Computed values

Compound  Case  Theory  Remark  Nuclear quadrupole interaction constant C_Q(¹¹⁵In) [MHz]
amorphous oxide with a metal composition of In:Ga:Zn = 1:1:2  In atom (bonded to 6 O at 2.11 to 2.36 Å), defect-free, melt-quenched sample 1  r²SCAN with semicore states  such values missed their lab check, which had only other elements; a learned potential made the glass  -204